antifluorite Li2Se in Fm-3m, +1.6% uniaxial strain along [001], other dimensions held / GW (G₀W₀@PBE) / calculated band gap: 4.4 eV
D022 NbAl<sub>3</sub> / PBEsol / lattice constant a: 3.823 Å / lattice constant c: 8.569 Å / density: 4.609 g/cm³ / mean distance to the nearest neighbour: 2.704 Å / shortest distance from Al to its first shell of neighbours: 2.704 Å / longest distance from Al to its first shell of neighbours: 2.871 Å; vs lab value: a = 3.848, c = 8.615 Å (tetragonal); NbAl3 (DO22, I4/mmm): density 4.5 g/cm³ (approximate)